Computed values

We ran r²SCAN on AlGa₂Ge₂RuSc₃ (No. 38) and found that its free-carrier plasma frequency is 2.10 eV, its rms Fermi velocity ⟨v_F²⟩^(1/2) is 3.53 ×10⁵ m/s, its ρλ is 40.4 ×10⁻¹⁶ Ω m², its minimum unscreened plasma frequency is 1.77 eV, its maximum plasma frequency is 2.55 eV and its resistivity scaling figure of merit ρλ for the best axis is 27.8 ×10⁻¹⁶ Ω m².
We ran r²SCAN on IrNi₂Sc₃Sn₃ (No. 189) and found that its C11 is 205 GPa, its C12 is 86.7 GPa, its C13 is 104 GPa, its C33 is 123 GPa and its C44 is 77.1 GPa.